Computed values

## Co(CO)3(NO)/CoAl(110) adsorption system (Al/Co-terminated, 3.3 C2H5/nm² preadsorbed), cell cross-section 0.91 nm^2
r2SCAN+rVV10//rev-vdW-DF2 results
remark: the same calculation in rev-vdW-DF2 missed its lab check on clean surfaces; the energy of spin polarization is rev-vdW-DF2's; the slab's lower magnetic state isn't used
ΔE_ads (negative for stable adsorption): -3.70 eV

## amorphous In-Ga-O with In:Ga = 1:5, O atom (bonded to 1 In and 3 Ga; 2.82 Å from the defect) at an O vacancy (charge 0; the missing O was bonded to 3 Ga; nearest metals Ga at 1.5 Å, Ga at 2.0 Å, Ga at 2.1 Å, In at 3.5 Å and Ga at 3.7 Å)
r2SCAN meta-GGA results
remark: such values missed their lab check; a learned potential made the glass
¹⁷O quadrupole coupling C_Q (eQV_zz/h): 4.30 MHz
ηQ: 0.85

## β-Si3N4(0001) with 6.0 NH2 and 6.0 NH per nm², band of the twist of NH2 bonded to two Si (mixed with the Mo-N stretch of N bonded to Mo and Si; one mode per cell) at the reacting site before the step N-MoF5* + N2H4 → N-MoF4(NHNH2)* + HF (earlier: MoF6 binds at N-H and loses F as HF; one surface proton had also moved), 1.5 nm² cell
rev-vdW-DF2 results
remark: not checked against measurements
infrared intensity I⊥ (per cell, field perpendicular to the surface plane): 11 km/mol

## HCOOH(ads) → HCOO(ads) + H(ads) on Mo(110) at a (CH3)3CN precoverage of 2.9 nm⁻², cell cross-section 1.75 nm^2
harmonic transition-state theory on r2SCAN+rVV10//rev-vdW-DF2 results
remark: the same calculation in rev-vdW-DF2 missed its lab check on clean surfaces' barriers
lg(k_fwd/s⁻¹) at 200 °C: 10.0
lg(k_fwd/s⁻¹) at 300 °C: 10.5
lg(k_fwd/s⁻¹) at 400 °C: 10.9
log10 of the reverse rate constant in s⁻¹ at 300 °C, per site at unit coverages: -3.5

## In-Ga-Zn oxide (amorphous, 2:1:2 metal atomic ratio), In atom (bonded to 5 O and 1 H; to 6 O without the defect; 2.22 Å from the defect) at an O vacancy holding two H (charge 0; as two H on metals; the missing O was bonded to 3 In and 1 Zn; nearest metals In at 2.0 Å, Zn at 2.1 Å, In at 2.2 Å, In at 2.3 Å and Zn at 3.6 Å)
r2SCAN meta-GGA results
remark: not checked against measurements; a learned potential made the glass; with the core hole its sign may differ
initial-state In 1s core-level binding energy shift relative to the In average in the defect-free film: -0.02 eV
initial-state ΔBE(In 1s) vs. the same atom without the defect: 0.29 eV

## α-cristobalite SiO2(101) with 4.9 single silanols per nm², band of the Si-O stretch of OH bonded to Hf and Si (one mode per cell) at the reacting site before the step O-HfCl3* + Me2NNH2 → O-HfCl2(NHNMe2)* + HCl (earlier: HfCl4 binds at O-H and loses Cl as HCl), 1.6 nm² cell
r2SCAN+rVV10 results
d_avg of the bonds involved in the stretching mode: 1.675 Å
Cartesian IFC between the bonded atoms in the bond direction: 18.7 eV/Å²

## Ta4N5 in I4/m, No. 87, F(i), lowest-energy site, F coordinated by 6 N and 3 Ta, relative to gas-phase F2
RPBE on rescaled r2SCAN geometries results
remark: not checked against measurements
energy of solution ΔE_sol (ZPE not included): 0.78 eV
solution energy with zero-point vibrational energy (ZPVE) evaluated at the r2SCAN level: 0.83 eV

## Cl-covered Si0.5Ge0.5(100) surface (2×1, 1 Cl on each dimer atom), etch step (*Ge)(*Si)GeCl2 + H(g) → (*Ge)GeHCl2 + *Si• (H• breaking the Ge-Si back bond, from the Ge side; once the site has reacted with 1 Cl2), at a site with one Ge that starts bonded to Cl at 2.18, Cl at 2.27, Si at 2.44 and Ge at 2.52 Å, whose 2.44 Å bond breaks, 1.22 nm² cell
rev-vdW-DF2//r2SCAN+rVV10 results
remark: r2SCAN+rVV10 missed its lab check on barriers; a lower path may exist; for an etchant aimed at that atom, though a free one may go elsewhere; includes the strain of a crowded layer; one random arrangement of the alloy; semilocal DFT tends to lower or remove radicals' barriers
ΔE‡ relative to the adsorbed reactants: 0.06 eV
ΔE‡ measured from the separated reactants: -0.01 eV
reverse activation energy: 1.45 eV
Ea,overall (largest value of later-state energy minus earlier-state energy): 0.06 eV

## hexagonal La2O3 in P-3m1, No. 164, Co(La), charge -2, spin 1, about C1 symmetry, nucleus: O with 1 Co at 2.29 Å and 5 La at 2.54 to 2.84 Å, 2.29 Å from the atom with the most spin
r2SCAN on HSE06 geometries results
remark: in a test radical the isotropic part was over 25% off the all-electron value
¹⁷O isotropic hyperfine coupling constant: -14.1 MHz
¹⁷O anisotropic HFCC A_aniso (A∥ = A_iso + 2A_aniso): -3.76 MHz

## amorphous In-Zn-O with In:Zn = 2:1, O atom (of a hydroxyl; neighbours Zn at 2.13 Å (which has 5 O), In at 2.17 Å (6 O), In at 2.27 Å (6 O); H at 0.978 Å; 0.98 Å from the defect) at interstitial H (charge +1; as a hydroxyl; nearest metals Zn at 2.4 Å, In at 2.5 Å, Zn at 2.5 Å, In at 2.9 Å and Zn at 3.1 Å)
LAK ΔSCF on r2SCAN geometries results
remark: a learned potential made the glass; without the cell's charged background, about 0.2 eV higher per unit of positive charge
EB(O 1s) − ⟨EB(O 1s, defect-free film)⟩: 1.41 eV

## bare cubic TaN(100), distorted, O atom (bonded to C and Si, and to Ta of the surface; O-C 1.43 Å, O-Si 1.84 Å, O-surface Ta 2.21 Å; one of 2 alike) of intact adsorbed Si(OEt)4, coverage 0.65 per nm²
r2SCAN ΔSCF on r2SCAN+rVV10 geometries results
remark: not checked against measurements; the thin slab distorts; the surface is metastable, as it has a lower form; the slab is probably too thin, so it may be 0.4 eV off
initial-state part of the O 1s shift (relative to O bonded to C and Si in gaseous Si(OEt)4, after adding the adsorbate-free surface's work function): 1.16 eV

## a bilayer of GaSe-type Ga2SeTe (Se-Ga-Ga-Te from the bottom) on GaSe-type Ga2SeTe (Te-Ga-Ga-Se from the bottom) in AbbA BccB stacking, sites lettered from the bottom, anions in capitals
rev-vdW-DF2 with spin-orbit coupling results
remark: not checked against measurements
average electrostatic potential at the top-layer atoms relative to the bottom-layer atoms: -15.6 mV

## OH-covered bixbyite-type Y2O3(111) with 3.1 nm⁻² bridge-bonded OH, after one-for-one Br-for-OH exchange of 0.5 OH nm⁻², reaction OH(surface) + HBr(g) → Br(surface) + H2O(g), 1.94 nm^2 surface supercell
rev-vdW-DF2//r2SCAN+rVV10 results
remark: not checked against measurements
mean energy change of the reaction on going from zero to this coverage: -1.10 eV

## amorphous Ga-Zn-O with Ga:Zn = 1:2, Ga atom (bonded to 4 O at 1.80 to 1.88 Å), melt-quench model no. 7, without defects
r2SCAN meta-GGA results
remark: such values missed their lab check; a learned potential made the glass
C_Q(⁷¹Ga): -8.3 MHz
ηQ: 0.81

## HF-induced Ge-Ge bond breaking in GeH2(GeH3)-GeH3 (a germanium cluster model) in water, no further explicit waters, etchant at 1 mol/L, direct path with no adduct
DLPNO-CCSD(T)/CBS//B3LYP-D4 plus ωB97M-V/SMD solvation results
remark: this method missed its lab check; the change with temperature is unreliable; ωB97M-V's barriers for Ge and SiGe are far above those from measured etch rates
log10 of the Eyring rate constant per bond (s⁻¹) at 80 °C and 1 M etchant: -18.8

## reaction Si3H8* → SiH3SiHSiH3* + H* on Si-terminated IrSi(011) (axes b < a < c) precovered with 2.5 CH2CHCH2 per nm², cell cross-section 1.57 nm^2
optB88-vdW//rev-vdW-DF2 results
remark: the same calculation in rev-vdW-DF2 missed its lab check on clean surfaces' barriers; it may split as it lands; the layer rearranges into a higher form than its reference, and a lower one may exist
barrier height from the adsorbed reactant to the transition state: 1.05 eV

## non-crystalline Y2Si2O7, one Kr atom, at one cell's bottleneck, in a ring of 2 Y, 3 Si and 5 O atoms, centred 1.69 Å from the nearest atom of the undisturbed glass, closest contact Kr to O 2.53 Å
r2SCAN+rVV10 results
remark: a learned potential made the glass; bonds of the glass change
hop distance over the barrier: 3.9 Å
maximum host-atom displacement between the endpoints of the migration step: 0.7 Å
ΔE‡ for that one hop from the shallower to the deeper site (coarser settings): 1.49 eV
diffusion barrier of that individual hop from its more stable site, with coarser settings: 2.59 eV

## AlN, S(N)–Be(Al) center, most stable geometry for each charge state
HSE06 hybrid DFT results
remark: not checked against measurements
relaxation volume ΔV_rel of the 0 charge state: 6.7 Å³
formation energy sensitivity to equibiaxial tensile strain in the (001) plane for the defect with charge 0, ∂E_form/∂ε: -137 meV/%
dE_f/dε for uniaxial stress ∥ [100] (ε > 0 in tension, q = 0, min. over orientations): -57 meV/%
strain sensitivity of the defect formation energy under [100] uniaxial tensile stress, signed maximum over orientations (q = 0): -31 meV/%

## reaction Co(iPr-amd)2(g) + Si2Cl6(g) → CoSi2(s) + 6 C2H4(g) + 4 HCN(g) + 6 HCl(g), iPr-amd: N,N'-diisopropylacetamidinate
optB88-vdW//rev-vdW-DF2 results
remark: this method missed its lab check, putting depositions too far uphill
electronic energy change of the reaction, ΔE: 14.84 eV
reaction free energy ΔG(T = 200 °C, pi = 1 bar for each gas): 3.01 eV
reaction free energy ΔG(T = 300 °C, pi = 1 bar for each gas): 0.86 eV
reaction free energy ΔG(T = 400 °C, pi = 1 bar for each gas): -1.27 eV

## a Ga vacancy near the interface of Al2O3 on As-terminated In0.5Ga0.5As(001), 8.3 Å into the In0.5Ga0.5As from interface 1, the upper As-terminated (001) face of In0.5Ga0.5As against Al2O3, at a site bonded to 4 As
HISS results
remark: one site in one model; shallow levels aren't counted; the defect moves or rebonds away from this site
thermodynamically stable charge state for EF at the In0.5Ga0.5As valence band maximum: 1 e
q (EF at In0.5Ga0.5As CBM): -3 e

## bixbyite In2O3 in Ia-3, No. 206, Se(O), total spin moment of 1 μB in the +3 charge state and 0 μB in the +2 charge state, with a metastable structure in the +3 charge state
HISS results
remark: it has rearranged away from the named sites; one charge is never the lowest (negative U); the host also self-traps holes; such values missed their lab check
vertical valence-band-to-defect transition energy, initial charge +3: 1.31 eV

## Ge(111) with a monolayer of H (one on each outermost Ge atom), etch step (*Ge)2GeF2 + HF(g) + HF(g) → (*Ge)GeF3 + *GeH + HF(g) (HF breaking the Ge-Ge back bond, with a second HF as the proton's relay; once the site has reacted with 1 HF), supercell cross-section 1.25 nm²
transition-state theory on HSE06-D3(BJ)//r2SCAN+rVV10 with a ωB97M-V cluster correction results
remark: r2SCAN+rVV10 missed its lab check on barriers; a lower path may exist
log10 of the forward rate constant (s⁻¹) at 25 °C, starting from the adsorbed reactant: -33.4
log10 of the forward rate constant (s⁻¹) at 250 °C, starting from the adsorbed reactant: -14.1
log10 of the forward rate constant (s⁻¹) at 600 °C, starting from the adsorbed reactant: -3.9

## cubic BN, B(N), overall spin moment 2 μB when the defect charge is 0, 1 μB when it is -1
HISS results
remark: the spin is unsure
generalised configuration coordinate offset ΔQ between the 0 and -1 charge states: 0.67 amu^½ Å
maximum displacement of any atom between the q = 0 and q = -1 geometries: 0.10 Å

## Cl-precovered Ir(111) (7.8 × 10¹⁴ Cl cm⁻²): H2* → 2 H*, cell cross-section 1.03 nm^2
r2SCAN+rVV10//rev-vdW-DF2 results
remark: not checked against measurements; the search may have missed a lower arrangement of the layer
reaction energy relative to isolated adsorbed species, without coadsorbate interactions: -0.05 eV

## 2H-WSe2 (P63/mmc) with P on 1% of the Se sites (3.2×10²⁰ cm⁻³), bulk layered crystal, periodic array of neutral dopants, at the undoped r2SCAN+rVV10 lattice, no spin-orbit coupling
r2SCAN on r2SCAN+rVV10 geometries results
remark: not checked against measurements
Bloch character of the unfolded band at the Fermi energy: 67 %
P-projected weight of the band at EF: 6.9 %
contribution of the replaced host atom to the band at the Fermi surface before doping: 0.3 %

## CO on the P-dimer-terminated InP(100)-(2×2) surface with one H on each dimer, coverage 0.72 per nm², reacted: its C on 2 P, inserted into a surface bond, and in the surface 1 P-P bond opened
RPBE-D3//r2SCAN+rVV10 results
remark: not checked against measurements; other products may be lower
reactive adsorption energy relative to the gas-phase molecule (negative = exothermic): -0.24 eV

## Si(110)–SiO2 interface, added O atom (bonded to 2 Si at 1.60 to 1.61 Å with an angle of 160°; 2.2 Å into the amorphous SiO2 from the interface) at a Si dangling bond (backed by two O and one Si) with added O (charge -1; 1.8 Å into the amorphous SiO2 from the interface) in a stack
r2SCAN ΔSCF on HSE06 geometries results
remark: atoms' shifts narrowly missed their lab check; one small model of the interface
ΔEB(O 1s) referenced to the average line position inside the a-SiO2 layer without the defect: -1.01 eV

## process HCl + Sn(OH)(CH3)2(OSn(OH)2(CH3)) → SnCl(OH)(CH3)2 + Sn(OH)3(CH3) in the aqueous phase, solutes in molecular (undissociated) form, 1 M in pure water, implicit solvation only
DLPNO-CCSD(T)/CBS//B3LYP-D4 plus ωB97M-V/SMD solvation results
remark: checked against only a few measurements
free energy of reaction ΔGr (T = 25 °C): -72.9 kJ/mol

## thermal ALD of Rh on Rh(211) from Rh(EtCp)(chd), then HCOOH, doses: 10 Pa for 2 s then 100 Pa for 10 s, with 5 s purges, chd: 1,3-cyclohexadiene
a mean-field microkinetic model on r2SCAN+rVV10//rev-vdW-DF2 (worse than guessing on published processes) results
remark: this model missed its lab check; every site acts as a step edge in the model; the precursor already loosens a ligand as it lands; the model has no sink for the precursor's carbon, so any that stays limits growth; the slab's lower magnetic state isn't used; no growth of Rh, with solid C favoured; that may be false, as this functional puts deposition too far uphill
net number of Rh atoms deposited per unit area per cycle at 100 °C: 0.00 atoms/nm²
net number of Rh atoms deposited per unit area per cycle at 200 °C: 0.00 atoms/nm²
net number of Rh atoms deposited per unit area per cycle at 300 °C: 0.016 atoms/nm²

## rock-salt MgO with 4 Al for Mg and 2 Mg vacancies in 16 formula units, lowest arrangement found, stress-free, space group C2/m, pseudocubic axes a ≤ b ≤ c
DFT (PBEsol) results
remark: the same calculation in PBEsol on the r2SCAN+rVV10 structure missed its lab check
ion-clamped dielectric constant in the a direction: 3.15
ion-clamped dielectric constant along b: 3.10
optical permittivity ε∞ along c: 3.11

## amorphous InGaZnO4 (cooled at 270 K/ps), O atom (bonded to 3 In and 1 Ga; 3.01 Å from the defect) at an O vacancy with one H 3.6 Å away (charge -1; as H on metal; the missing O was bonded to 2 In and 1 Ga; the metals nearest to the vacant site are Zn at 1.5 Å, In at 1.9 Å, Zn at 2.1 Å, Zn at 2.6 Å and Ga at 3.0 Å)
r2SCAN meta-GGA results
remark: not checked against measurements; a learned potential made the glass; metals trap two of the electrons, and in HSE06 such forms are almost never as stable as charge +1; includes a lasting rearrangement of the glass; without the cell's charged background, about 0.2 eV higher per unit of positive charge; with the core hole its sign may differ
initial-state O 1s core-level binding energy shift relative to the O average in the defect-free film: 0.63 eV
initial-state ΔBE(O 1s) vs. the same atom without the defect: 0.12 eV

## single W adatom on Ru(0001) with Pt in a quarter of its top layer
r2SCAN+rVV10 results
remark: not checked against measurements; the added element's arrangement is assumed
ΔE_hop, easy direction: 1.327 eV